DFT results

| crystal | case | functional | remark | result |
|---|---|---|---|---|
| reduced-density amorphous InGaZnO₄ (ρ = 5.24 g cm⁻³) | O atom (bonded to 3 Ga and 1 Zn; to 1 In, 2 Ga and 1 Zn without the defect; 3.84 Å from the defect) at an O vacancy (charge +2; the missing O was bonded to 1 Ga and 2 Zn; nearest metals Zn at 1.9 Å, Zn at 2.0 Å, Ga at 2.2 Å, Zn at 3.3 Å and Ga at 3.5 Å) | HSE06 on r²SCAN geometries | such values missed their lab check; a learned potential made the glass | electric quadrupole coupling constant C_Q of the O-17 nucleus 4.76 MHz |
| amorphous oxide with a metal composition of In:Ga:Zn = 1:1:2 | O atom (bonded to 1 In, 1 Ga and 1 Zn; 2.80 Å from the defect) at an O vacancy holding one H (charge +1; as H on metal; the missing O was bonded to 2 In and 2 Zn; nearest metals Zn at 1.9 Å, In at 2.1 Å, In at 2.5 Å, Zn at 3.0 Å and Ga at 3.4 Å) | r2SCAN | such values missed their lab check; a learned potential made the glass | electric quadrupole coupling constant C_Q of the O-17 nucleus 4.39 MHz; electric field gradient asymmetry parameter 0.33 |
| amorphous ternary oxide containing indium and zinc in a mole ratio of 5 to 1 | O atom (bonded to 4 In; 2.84 Å from the defect) at interstitial H (charge +1; as a hydroxyl; nearest metals In at 2.6 Å, In at 2.7 Å, In at 2.7 Å, In at 2.8 Å and In at 3.0 Å) | LAK on r²SCAN geometries | such values missed their lab check; a learned potential made the glass | electric quadrupole coupling constant C_Q of the O-17 nucleus -1.88 MHz |
| amorphous oxide with a metal composition of In:Ga:Zn = 5:1:3 | O atom (bonded to 2 In and 2 Zn; 3.47 Å from the defect) at an O vacancy holding one H (charge -1; as H on metal; the missing O was bonded to 2 In, 1 Ga and 1 Zn; nearest metals Ga at 2.0 Å, In at 2.2 Å, In at 2.2 Å, Zn at 2.3 Å and In at 3.4 Å) | LAK on r²SCAN geometries | such values missed their lab check; a learned potential made the glass; it may ionize in a larger cell; metals trap two of the electrons, and in HSE06 such forms are almost never as stable as charge +1 | electric quadrupole coupling constant C_Q of the O-17 nucleus 2.45 MHz |
| amorphous In-Ga-Zn oxide (In:Ga:Zn = 2:1:1) | O atom (bonded to 1 Ga and 3 Zn; 2.33 Å from the defect) at interstitial H (charge -1; as H on metal; nearest metals In at 1.8 Å, Zn at 1.9 Å, Zn at 1.9 Å, Zn at 2.3 Å and Ga at 3.2 Å) | r2SCAN | such values missed their lab check; a learned potential made the glass; usually not the lowest form at this charge | electric quadrupole coupling constant C_Q of the O-17 nucleus 3.73 MHz; electric field gradient asymmetry parameter 0.43 |
| amorphous In-Ga-Zn oxide (In:Ga:Zn = 2:2:1) | O atom (bonded to 3 In and 1 Ga; 3.89 Å from the defect) at interstitial H (charge +1; as a hydroxyl; nearest metals Ga at 2.3 Å, Ga at 2.3 Å, Zn at 2.4 Å, Zn at 2.5 Å and In at 2.6 Å) | r2SCAN | such values missed their lab check; a learned potential made the glass; includes a lasting rearrangement of the glass | electric quadrupole coupling constant C_Q of the O-17 nucleus -2.55 MHz; electric field gradient asymmetry parameter 0.43 |
| amorphous ternary oxide containing indium and gallium in a mole ratio of 1 to 1 | O atom (bonded to 3 Ga at 1.81 to 2.05 Å), no defects, quench #1 | HSE06 on r²SCAN geometries | such values missed their lab check; a learned potential made the glass | electric quadrupole coupling constant C_Q of the O-17 nucleus 5.25 MHz |
| amorphous ternary oxide containing indium and gallium in a mole ratio of 3 to 1 | O atom (bonded to 4 In; 3.54 Å from the defect) at an O vacancy (charge 0; the missing O was bonded to 4 In; nearest metals In at 1.9 Å, In at 2.1 Å, In at 2.3 Å, In at 3.0 Å and Ga at 3.2 Å) | LAK on r²SCAN geometries | such values missed their lab check; a learned potential made the glass; it may ionize in a larger cell | electric quadrupole coupling constant C_Q of the O-17 nucleus 1.74 MHz |
| amorphous oxide with a metal composition of In:Ga:Zn = 1:1:4 | O atom (bonded to 1 Ga and 2 Zn; 3.72 Å from the defect) at interstitial H (charge -1; as a hydroxyl; nearest metals Zn at 2.4 Å, Zn at 2.6 Å, Zn at 2.6 Å, Ga at 2.7 Å and In at 2.7 Å) | LAK on r²SCAN geometries | such values missed their lab check; a learned potential made the glass; the structure isn't a minimum in HSE06; it may ionize in a larger cell; metals trap two of the electrons, and in HSE06 such forms are almost never as stable as charge +1 | electric quadrupole coupling constant C_Q of the O-17 nucleus 3.88 MHz |
| amorphous In-Ga oxide (In:Ga = 1:2) | O atom (bonded to 1 In and 2 Ga at 1.83 to 2.13 Å), defect-free, quenched sample 2 | HSE06 on r²SCAN geometries | such values missed their lab check; a learned potential made the glass | electric quadrupole coupling constant C_Q of the O-17 nucleus 4.86 MHz |
| amorphous oxide with a metal composition of In:Ga:Zn = 10:1:1 | O atom (bonded to 2 In and 1 Ga at 1.86 to 2.14 Å), no defects, quench #1 | LAK on r²SCAN geometries | such values missed their lab check; a learned potential made the glass | electric quadrupole coupling constant C_Q of the O-17 nucleus 3.80 MHz |
| non-crystalline In₂O₃ | O atom (bonded to 3 In; 3.47 Å from the defect) at interstitial H (charge -1; as a hydroxyl; nearest metals In at 2.6 Å, In at 2.7 Å, In at 2.7 Å, In at 2.8 Å and In at 2.9 Å) | LAK on r²SCAN geometries | such values missed their lab check; a learned potential made the glass; it may ionize in a larger cell; metals trap two of the electrons, and in HSE06 such forms are almost never as stable as charge +1 | electric quadrupole coupling constant C_Q of the O-17 nucleus 4.66 MHz |
| amorphous oxide with a metal composition of In:Ga:Zn = 1:3:6 | O atom (bonded to 2 Ga and 1 Zn; 2.92 Å from the defect) at interstitial H (charge -1; as H on metal; nearest metals Ga at 1.6 Å, In at 2.4 Å, Zn at 2.9 Å, Ga at 2.9 Å and Ga at 3.0 Å) | LAK on r²SCAN geometries | such values missed their lab check; a learned potential made the glass; usually not the lowest form at this charge | electric quadrupole coupling constant C_Q of the O-17 nucleus 5.00 MHz |
| amorphous In-Ga-Zn oxide (In:Ga:Zn = 1:3:2) | O atom (bonded to 2 Ga and 1 Zn; 2.87 Å from the defect) at interstitial H (charge -1; as a hydroxyl; nearest metals Ga at 2.4 Å, Zn at 2.5 Å, Zn at 2.5 Å, Zn at 2.7 Å and Ga at 2.7 Å) | HSE06 on r²SCAN geometries | such values missed their lab check; a learned potential made the glass; metals trap two of the electrons, and in HSE06 such forms are almost never as stable as charge +1; includes a lasting rearrangement of the glass | electric quadrupole coupling constant C_Q of the O-17 nucleus 4.95 MHz |
| amorphous oxide with a metal composition of In:Ga:Zn = 3:1:1 | O atom (bonded to 3 In; 2.85 Å from the defect) at an O vacancy holding one H (charge -1; as H on metal; the missing O was bonded to 3 In; nearest metals In at 1.8 Å, In at 1.9 Å, In at 2.1 Å, Ga at 3.5 Å and In at 3.7 Å) | HSE06 on r²SCAN geometries | such values missed their lab check; a learned potential made the glass; it may ionize in a larger cell; metals trap two of the electrons, and in HSE06 such forms are almost never as stable as charge +1 | electric quadrupole coupling constant C_Q of the O-17 nucleus 5.24 MHz |